Calculated properties

Hf2ZrCN2 [C2/m], Immm ordered phase by PBE -> crystal density 11.14 g/cm3, average nearest-neighbor distance 2.288 Å
Ca2CdSnCl8 [P4mm], at p = 4.5 GPa by PBE0@PBE -> calculated bandgap energy 3.32 eV